Simulation summary

Ti (space group P63/mmc), free-standing 1.27 nm thick (10-10) film, 10 atomic layers, both faces Ti-terminated and cut 0.85 Å above the next layer by RPBE on rescaled r2SCAN geometries (remark: this method missed its lab check on elements' work functions) → work function Φ 3.75 eV
Nb (space group Im-3m), free-standing 1.54 nm diameter [110] nanowire, 48 atoms per repeat by RPBE on rescaled r2SCAN geometries (remark: this method missed its lab check on elements' work functions) → work function Φ 3.62 eV
an adlayer of Cp on Al/Cu-terminated η2-CuAl(001) (axes b < c < a), 1.48 nm² cell by rev-vdW-DF2 → Φ at 0.7 adsorbates per nm² 3.91 eV, Bader net charge per adsorbed species (mean) at 0.7/nm² -0.72 e, Φ at 1.4 adsorbates per nm² 3.81 eV, Bader net charge per adsorbed species (mean) at 1.4/nm² -0.75 e, Φ at 2.0 adsorbates per nm² 3.86 eV, Bader net charge per adsorbed species (mean) at 2.0/nm² -0.75 e
clean Ru(10$\bar{1}$0) surface after uptake of 8.7 N atoms/nm², 0.92 nm² surface cell by RPBE//r2SCAN+rVV10 (remark: r2SCAN+rVV10 missed its lab check on level shifts; r2SCAN+rVV10's magnetism here may be an artefact) → Φ 5.57 eV, ΔΦ relative to the unmodified surface 1.00 eV
ZrSi2 (space group Cmcm), free-standing 0.55 nm thick (001) film, 3 atomic layers by r2SCAN (remark: this method missed its lab check on elements' work functions) → work function Φ 4.30 eV
clean Au(100) surface after uptake of 8.9 F atoms/nm², 1.34 nm² surface cell by rev-vdW-DF2//r2SCAN+rVV10 (remark: a rebuilt layer, which a real surface needn't reach; r2SCAN+rVV10 missed its lab check on level shifts) → Φ 6.82 eV, ΔΦ relative to the unmodified surface 1.51 eV
clean Ir(100) surface after uptake of 6.8 I atoms/nm², 1.18 nm² surface cell by r2SCAN+rVV10 (remark: this method missed its lab check on level shifts) → Φ 4.60 eV, ΔΦ relative to the unmodified surface -1.13 eV
bare molybdenum (211) facet, 0.97 nm² surface cell by RPBE//r2SCAN+rVV10 (remark: r2SCAN+rVV10's magnetism here may be an artefact) → Φ 3.93 eV
ZrN(100) slab, initially bare, with I surface coverage of 2.4 atoms per square nanometre, 0.84 nm² surface cell by r2SCAN+rVV10 → Φ 4.48 eV, ΔΦ relative to the unmodified surface 2.19 eV
Re (space group P63/mmc), free-standing 1.91 nm thick (10-10) film, 16 atomic layers, both faces Re-terminated and cut 0.80 Å above the next layer by PBEsol on rescaled r2SCAN geometries (remark: this method missed its lab check on elements' work functions) → work function Φ 4.80 eV
clean Ag(100) surface after uptake of 9.0 O atoms/nm², 1.33 nm² surface cell by rev-vdW-DF2//r2SCAN+rVV10 (remark: a rebuilt layer, which a real surface needn't reach; r2SCAN+rVV10 missed its lab check on level shifts) → Φ 5.58 eV, ΔΦ relative to the unmodified surface 1.05 eV
MoP (space group P-6m2), free-standing 0.65 nm thick (11-20) film, 4 atomic layers, with 5.6 N atoms/nm² adsorbed in an ordered layer on the top face by RPBE on rescaled r2SCAN geometries (remark: this method missed its lab check on elements' work functions) → work function Φ averaged over both faces 4.73 eV